DFT results

## clean Si(001) 2×1, reaction N (adatom) + Si (top layer) → N (top layer) + Si (adatom) (an adatom's exchange into the top layer), surface cell area 2.36 nm²
RPBE//r²SCAN+rVV10 results
remark: not checked against measurements; a bare dimer is flat rather than buckled in some state
reaction energy: 0.58 eV
reaction energy to the product at the most stable site found: 0.26 eV

## AlN, O-for-N substitution complexed with a vacancy on the N sublattice, ground-state structure at each charge state q
DD-r²SCAN results
remark: not checked against measurements
relaxation volume for q = +1, E_F at the VBM: -1.1 Å3
relaxation volume (charge state +1, electron reservoir at the CBM): 5.9 Å3
slope of defect formation energy vs. (001) biaxial tensile strain, charge state +1, Fermi level at VBM: 139 meV/%
lowest slope of formation energy vs. tensile strain among defect orientations, uniaxial stress along [100], charge +1, Fermi level at the valence band maximum: 32 meV/%
formation energy change per unit tensile strain under [100] uniaxial stress, highest value over orientations, q = +1, E_F at the valence band maximum: 84 meV/%